When FeMgP2O7 (P-1, triclinic) is calculated with r²SCAN+U shifted to the HSE06 gap, the onset of direct absorption at 1 per μm is 4.56 eV, the calculated onset above band gap is 0.29 eV, the onset of direct absorption at 10 per μm is 6.75 eV, the direct absorption at 589 nm is 0.00 per μm and the efficiency of an ideal solar cell 0.5 μm thick by direct absorption is 0.0 %.
We ran r²SCAN+U+rVV10 shifted to the HSE06 gap on FeRb2Cl4 (I4/mmm, tetragonal) and found that its onset of direct absorption at 1 per μm is 4.95 eV, its calculated onset above band gap is 0.98 eV, its onset of direct absorption at 10 per μm is 5.01 eV, its direct absorption at 589 nm is 0.00 per μm and its efficiency of an ideal solar cell 0.5 μm thick by direct absorption is 0.0 %.
When C9H13N3O5 (P21, monoclinic) is calculated with r²SCAN+rVV10 shifted to the HSE06 gap, the onset of direct absorption at 1 per μm is 5.69 eV, the calculated onset above band gap is 0.00 eV, the onset of direct absorption at 10 per μm is 6.09 eV, the direct absorption at 589 nm is 0.00 per μm and the efficiency of an ideal solar cell 0.5 μm thick by direct absorption is 0.0 %.
When CaTiP2O8 (P-3m1, trigonal) is calculated with r²SCAN shifted to the HSE06 gap, the onset of direct absorption at 1 per μm is 3.92 eV, the calculated onset above band gap is 0.18 eV, the onset of direct absorption at 10 per μm is 4.24 eV, the direct absorption at 589 nm is 0.00 per μm and the efficiency of an ideal solar cell 0.5 μm thick by direct absorption is 0.1 %.
We ran r²SCAN shifted to the HSE06 gap on SnTa2O6 (C2/c) and found that its onset of direct absorption at 1 per μm is 3.17 eV, its calculated onset above band gap is 0.10 eV, its onset of direct absorption at 10 per μm is 3.49 eV, its direct absorption at 589 nm is 0.00 per μm and its efficiency of an ideal solar cell 0.5 μm thick by direct absorption is 3.0 %.
We ran r²SCAN+rVV10 shifted to the HSE06 gap on Sn3RaBr8 (R-3m, rhombohedral) and found that its onset of direct absorption at 1 per μm is 3.20 eV, its calculated onset above band gap is 0.54 eV, its onset of direct absorption at 10 per μm is 3.57 eV, its direct absorption at 589 nm is 0.00 per μm and its efficiency of an ideal solar cell 0.5 μm thick by direct absorption is 2.7 %.
We ran r²SCAN+U shifted to the HSE06 gap on CrMgCsF6 (P312, trigonal) and found that its onset of direct absorption at 1 per μm is 5.97 eV, its calculated onset above band gap is 0.05 eV, its onset of direct absorption at 10 per μm is 8.42 eV, its direct absorption at 589 nm is 0.00 per μm and its efficiency of an ideal solar cell 0.5 μm thick by direct absorption is 0.0 %.
We ran r²SCAN shifted to the HSE06 gap on K2N3Cl (P4/mbm, tetragonal) and found that its onset of direct absorption at 1 per μm is 5.74 eV, its calculated onset above band gap is 0.66 eV, its onset of direct absorption at 10 per μm is 6.11 eV, its direct absorption at 589 nm is 0.00 per μm and its efficiency of an ideal solar cell 0.5 μm thick by direct absorption is 0.0 %.